First-principles data

* La4Ru [I41/amd]: a learned potential, on slabs that it relaxed and DFT didn't area-weighted surface energy of the Wulff shape (MLIP-relaxed slabs, no DFT relaxation) 0.87 J/m², relative area of the predominant {hkl} family on the equilibrium crystal shape (ECS), from MLIP-optimized slabs without DFT reoptimization 63 %, flatness of the Wulff polyhedron based on surface slabs relaxed only with a machine-learned force field 1.229, equilibrium crystal shape (ECS) elongation from MLFF-relaxed slabs without DFT relaxation 1, Wulff shape sphericity (MLIP-relaxed slabs, no DFT relaxation) 0.93